First-principles data

r²SCAN+rVV10 run on cubic YMg(110) grown on trigonal Te(10-10) (remark: this method failed a lab check: work of separation) finished: separation work = 2.37 J/m2
r²SCAN+rVV10 run on tetragonal PtS(101) grown on half-Heusler LiAlSi(110) finished: separation work = 1.79 J/m2, shortest interatomic distance across the interface = 2.26 angstrom, interface dipole (ID) = 1.11 eV
r²SCAN+rVV10 run on tetragonal ZrSiS(001) grown on monoclinic NbTe2(20-1) finished: separation work = 0.32 J/m2, shortest interatomic distance across the interface = 3.50 angstrom, interfacial contact potential = -0.19 eV
r²SCAN+rVV10 run on InSe(0001) [P63/mmc] grown on cubic PbS(111) finished: separation work = 0.27 J/m2, shortest interatomic distance across the interface = 3.51 angstrom, interface dipole (ID) = 0.56 eV
r²SCAN+rVV10 run on orthorhombic Ca3AsN(100) grown on cubic AlAs(110) finished: separation work = 1.51 J/m2, shortest interatomic distance across the interface = 1.81 angstrom, interface dipole (ID) = -3.30 eV
r²SCAN+rVV10 run on Fe2P-type Pd2Si(10−11) covered by TiN(001) finished: ideal work of separation (W_sep) = 1.70 J/m2, adhesion work (no more than twice the surface energy of the metal) = 1.70 J/m2, contact angle (CA) = 92 degrees, metal–substrate distance = 2.03 angstrom
r²SCAN+rVV10 run on zircon-type ZrSiO4(110) grown on orthorhombic TlI(010) finished: separation work = 0.30 J/m2, shortest interatomic distance across the interface = 2.68 angstrom, interface dipole (ID) = 0.36 eV
r²SCAN+rVV10 run on tetragonal Si3Ge(112) [diamond structure (110)] grown on cubic CdTe(110) finished: separation work = 1.04 J/m2, shortest interatomic distance across the interface = 2.52 angstrom, interface dipole (ID) = 0.57 eV
r²SCAN+rVV10 run on Pnma PtSi(100) on P63mc AlN(10-10) (remark: this method failed a lab check: work of separation) finished: separation work = 2.20 J/m2
r²SCAN+rVV10 run on cubic TiPtSn(110) grown on orthorhombic BiInO3(010) finished: separation work = 2.33 J/m2, shortest interatomic distance across the interface = 1.79 angstrom, interface dipole (ID) = -0.05 eV
r²SCAN+rVV10 run on tetragonal Ti4O5(100) grown on rhombohedral SmSI(0001) (remark: this method failed a lab check: work of separation) finished: separation work = 0.46 J/m2
r²SCAN+rVV10 run on tetragonal Si3Ge(112) [diamond structure (110)] grown on tetragonal AlGaAs2(112) [zincblende (110)] finished: separation work = 2.35 J/m2, shortest interatomic distance across the interface = 2.39 angstrom, interfacial dipole step Δ_dip = 0.28 eV
r²SCAN+rVV10 run on tetragonal SrMoO4(001) grown on cubic NaCl(100) finished: separation work = 0.61 J/m2, shortest interatomic distance across the interface = 2.26 angstrom, interface dipole (ID) = 0.69 eV
r²SCAN+rVV10 run on anti-CdI2-type Nb2C(0001) covered by AgMg(110) finished: ideal work of separation (W_sep) = 3.21 J/m2, adhesion work (no more than twice the surface energy of the metal) = 2.18 J/m2, contact angle (CA) = 0 degrees, metal–substrate distance = 2.44 angstrom
r²SCAN+rVV10 run on orthorhombic InVO4(011) grown on rhombohedral SmSI(0001) finished: separation work = 0.19 J/m2, shortest interatomic distance across the interface = 3.17 angstrom, interface dipole (ID) = 0.30 eV
r²SCAN+rVV10 run on Fm-3m Co(100) on Immm Ti3B4(001) finished: separation work = 3.87 J/m2, shortest interatomic distance across the interface = 2.27 angstrom, interfacial contact potential = 0.60 eV